First-principles data

## tetragonal La2PtCu3Ga4 in #115
r²SCAN results
plasma frequency: 4.37 eV
rms Fermi velocity: 4.68 ×10⁵ m/s
resistivity times mean free path: 12.7 ×10⁻¹⁶ Ω m²
lowest plasma frequency: 3.19 eV
highest plasma frequency: 4.85 eV
resistivity times mean free path along best axis: 10.3 ×10⁻¹⁶ Ω m²

## tetragonal Zr5NbRh4 in #123
r²SCAN results
plasma frequency: 4.43 eV
rms Fermi velocity: 4.13 ×10⁵ m/s
resistivity times mean free path: 11.0 ×10⁻¹⁶ Ω m²
lowest plasma frequency: 2.51 eV
highest plasma frequency: 5.12 eV
resistivity times mean free path along best axis: 8.29 ×10⁻¹⁶ Ω m²

## orthorhombic Ni4Pt3Zn in #51
r²SCAN results
plasma frequency: 4.35 eV
rms Fermi velocity: 3.59 ×10⁵ m/s
resistivity times mean free path: 11.3 ×10⁻¹⁶ Ω m²
lowest plasma frequency: 4.06 eV
highest plasma frequency: 4.51 eV
resistivity times mean free path along best axis: 10.0 ×10⁻¹⁶ Ω m²

## hexagonal MgZr2C in #194
r²SCAN results
plasma frequency: 3.62 eV
rms Fermi velocity: 3.66 ×10⁵ m/s
resistivity times mean free path: 15.9 ×10⁻¹⁶ Ω m²
lowest plasma frequency: 2.48 eV
highest plasma frequency: 4.07 eV
resistivity times mean free path along best axis: 13.1 ×10⁻¹⁶ Ω m²

## monoclinic Ca2RhSb2 in #12
r2SCAN+rVV10 results
plasma frequency: 2.67 eV
rms Fermi velocity: 3.91 ×10⁵ m/s
resistivity times mean free path: 28.9 ×10⁻¹⁶ Ω m²
lowest plasma frequency: 2.20 eV
highest plasma frequency: 3.31 eV
resistivity times mean free path along best axis: 21.6 ×10⁻¹⁶ Ω m²

## monoclinic Pd8Si2Se in #12
r²SCAN results
plasma frequency: 4.13 eV
rms Fermi velocity: 5.58 ×10⁵ m/s
resistivity times mean free path: 16.9 ×10⁻¹⁶ Ω m²
lowest plasma frequency: 3.23 eV
highest plasma frequency: 4.55 eV
resistivity times mean free path along best axis: 14.1 ×10⁻¹⁶ Ω m²

## Sc3Ir4In in R-3m
r²SCAN results
plasma frequency: 0.85 eV
rms Fermi velocity: 4.46 ×10⁵ m/s
resistivity times mean free path: 344 ×10⁻¹⁶ Ω m²
lowest plasma frequency: 0.82 eV
highest plasma frequency: 0.86 eV
resistivity times mean free path along best axis: 339 ×10⁻¹⁶ Ω m²

## MnRh3S4 in P-43m
r²SCAN results
plasma frequency: 1.96 eV
rms Fermi velocity: 1.90 ×10⁵ m/s
resistivity times mean free path: 26.4 ×10⁻¹⁶ Ω m²

## BaMg2RhZn in P4/mmm
r²SCAN results
plasma frequency: 4.28 eV
rms Fermi velocity: 5.63 ×10⁵ m/s
resistivity times mean free path: 17.1 ×10⁻¹⁶ Ω m²
lowest plasma frequency: 4.25 eV
highest plasma frequency: 4.34 eV
resistivity times mean free path along best axis: 15.6 ×10⁻¹⁶ Ω m²

## trigonal Li2ZrAs2 in #164
r²SCAN results
plasma frequency: 1.03 eV
rms Fermi velocity: 3.76 ×10⁵ m/s
resistivity times mean free path: 198 ×10⁻¹⁶ Ω m²
lowest plasma frequency: 0.52 eV
highest plasma frequency: 1.20 eV
resistivity times mean free path along best axis: 153 ×10⁻¹⁶ Ω m²

## monoclinic Sc2Se in #12
r²SCAN results
plasma frequency: 2.38 eV
rms Fermi velocity: 2.66 ×10⁵ m/s
resistivity times mean free path: 24.7 ×10⁻¹⁶ Ω m²
lowest plasma frequency: 1.83 eV
highest plasma frequency: 2.78 eV
resistivity times mean free path along best axis: 16.1 ×10⁻¹⁶ Ω m²

## Mo6Fe6C in Fd-3m
r²SCAN results
plasma frequency: 2.38 eV
rms Fermi velocity: 1.93 ×10⁵ m/s
resistivity times mean free path: 18.7 ×10⁻¹⁶ Ω m²
spin polarisation of current: 17 %

## cubic MgPtCuGa in #216
r²SCAN results
plasma frequency: 8.09 eV
rms Fermi velocity: 11.3 ×10⁵ m/s
resistivity times mean free path: 8.53 ×10⁻¹⁶ Ω m²

## tetragonal Ca2RhPt3Sn4 in #115
r²SCAN results
plasma frequency: 4.06 eV
rms Fermi velocity: 5.37 ×10⁵ m/s
resistivity times mean free path: 17.8 ×10⁻¹⁶ Ω m²
lowest plasma frequency: 2.07 eV
highest plasma frequency: 4.75 eV
resistivity times mean free path along best axis: 12.9 ×10⁻¹⁶ Ω m²

## cubic HfRhCuGa in #216
r²SCAN results
plasma frequency: 4.54 eV
rms Fermi velocity: 4.71 ×10⁵ m/s
resistivity times mean free path: 11.4 ×10⁻¹⁶ Ω m²

## Ba4RhAuZn2 in P-6m2
r2SCAN+rVV10 results
plasma frequency: 2.07 eV
rms Fermi velocity: 3.51 ×10⁵ m/s
resistivity times mean free path: 45.0 ×10⁻¹⁶ Ω m²
lowest plasma frequency: 2.06 eV
highest plasma frequency: 2.08 eV
resistivity times mean free path along best axis: 44.8 ×10⁻¹⁶ Ω m²

## rhombohedral Hf5S8 in #166
r²SCAN results
plasma frequency: 4.03 eV
rms Fermi velocity: 6.83 ×10⁵ m/s
resistivity times mean free path: 21.8 ×10⁻¹⁶ Ω m²
lowest plasma frequency: 3.79 eV
highest plasma frequency: 4.14 eV
resistivity times mean free path along best axis: 20.7 ×10⁻¹⁶ Ω m²

## tetragonal Sc2SnTe in #141
r2SCAN+rVV10 results
plasma frequency: 2.30 eV
rms Fermi velocity: 5.46 ×10⁵ m/s
resistivity times mean free path: 52.1 ×10⁻¹⁶ Ω m²
lowest plasma frequency: 2.25 eV
highest plasma frequency: 2.40 eV
resistivity times mean free path along best axis: 47.1 ×10⁻¹⁶ Ω m²

## tetragonal Fe2NiPd in #139
r²SCAN results
plasma frequency: 6.81 eV
rms Fermi velocity: 5.95 ×10⁵ m/s
resistivity times mean free path: 7.77 ×10⁻¹⁶ Ω m²
lowest plasma frequency: 6.65 eV
highest plasma frequency: 6.90 eV
resistivity times mean free path along best axis: 7.33 ×10⁻¹⁶ Ω m²

## MgSc3S4 in I4/mmm
r²SCAN results
plasma frequency: 4.70 eV
rms Fermi velocity: 6.51 ×10⁵ m/s
resistivity times mean free path: 15.1 ×10⁻¹⁶ Ω m²
lowest plasma frequency: 2.42 eV
highest plasma frequency: 5.50 eV
resistivity times mean free path along best axis: 11.3 ×10⁻¹⁶ Ω m²

## SrIn2Ge2 in P-3m1
r²SCAN results
plasma frequency: 1.51 eV
rms Fermi velocity: 5.49 ×10⁵ m/s
resistivity times mean free path: 132 ×10⁻¹⁶ Ω m²
lowest plasma frequency: 1.08 eV
highest plasma frequency: 1.68 eV
resistivity times mean free path along best axis: 115 ×10⁻¹⁶ Ω m²

## tetragonal Y5MgRu4 in #123
r²SCAN results
plasma frequency: 4.86 eV
rms Fermi velocity: 5.66 ×10⁵ m/s
resistivity times mean free path: 12.5 ×10⁻¹⁶ Ω m²
lowest plasma frequency: 4.81 eV
highest plasma frequency: 4.97 eV
resistivity times mean free path along best axis: 11.8 ×10⁻¹⁶ Ω m²

## NaCl-type neodymium monoantimonide
r2SCAN+rVV10 results
plasma frequency: 2.31 eV
rms Fermi velocity: 7.56 ×10⁵ m/s
resistivity times mean free path: 71.2 ×10⁻¹⁶ Ω m²

## monoclinic Fe2Ni8Rh in #12
r²SCAN results
plasma frequency: 4.72 eV
rms Fermi velocity: 3.25 ×10⁵ m/s
resistivity times mean free path: 11.1 ×10⁻¹⁶ Ω m²
lowest plasma frequency: 4.48 eV
highest plasma frequency: 5.02 eV
resistivity times mean free path along best axis: 9.92 ×10⁻¹⁶ Ω m²

## orthorhombic CaGe in #63
r²SCAN results
plasma frequency: 2.98 eV
rms Fermi velocity: 5.05 ×10⁵ m/s
resistivity times mean free path: 29.9 ×10⁻¹⁶ Ω m²
lowest plasma frequency: 2.09 eV
highest plasma frequency: 3.65 eV
resistivity times mean free path along best axis: 19.9 ×10⁻¹⁶ Ω m²

## orthorhombic V6CrFe in #65
r²SCAN results
plasma frequency: 4.68 eV
rms Fermi velocity: 3.75 ×10⁵ m/s
resistivity times mean free path: 9.21 ×10⁻¹⁶ Ω m²
lowest plasma frequency: 3.86 eV
highest plasma frequency: 5.33 eV
resistivity times mean free path along best axis: 7.27 ×10⁻¹⁶ Ω m²

## SrPtGe in I41md
r²SCAN results
plasma frequency: 2.35 eV
rms Fermi velocity: 3.55 ×10⁵ m/s
resistivity times mean free path: 39.2 ×10⁻¹⁶ Ω m²
lowest plasma frequency: 2.32 eV
highest plasma frequency: 2.41 eV
resistivity times mean free path along best axis: 33.3 ×10⁻¹⁶ Ω m²

## monoclinic V2Se3 in #11
r²SCAN results
plasma frequency: 0.25 eV
rms Fermi velocity: 1.33 ×10⁵ m/s
lowest plasma frequency: 0.20 eV
highest plasma frequency: 0.29 eV
resistivity times mean free path along best axis: 822 ×10⁻¹⁶ Ω m²
spin polarisation of current: 17 %

## spinel CuCr2Se4
r²SCAN results
plasma frequency: 2.01 eV
rms Fermi velocity: 2.96 ×10⁵ m/s
resistivity times mean free path: 40.8 ×10⁻¹⁶ Ω m²
spin polarisation of current: 7 %

## Au5Zn2Al2 in C2/m
r²SCAN results
plasma frequency: 7.01 eV
rms Fermi velocity: 11.1 ×10⁵ m/s
resistivity times mean free path: 11.7 ×10⁻¹⁶ Ω m²
lowest plasma frequency: 6.78 eV
highest plasma frequency: 7.38 eV
resistivity times mean free path along best axis: 10.8 ×10⁻¹⁶ Ω m²

## cubic GdRuGa3 in #221
r²SCAN results
plasma frequency: 3.26 eV
rms Fermi velocity: 4.53 ×10⁵ m/s
resistivity times mean free path: 22.5 ×10⁻¹⁶ Ω m²
spin polarisation of current: 2 %

## orthorhombic Pd5Sn in #67
r²SCAN results
plasma frequency: 3.72 eV
rms Fermi velocity: 4.20 ×10⁵ m/s
resistivity times mean free path: 17.1 ×10⁻¹⁶ Ω m²
lowest plasma frequency: 3.62 eV
highest plasma frequency: 3.87 eV
resistivity times mean free path along best axis: 16.2 ×10⁻¹⁶ Ω m²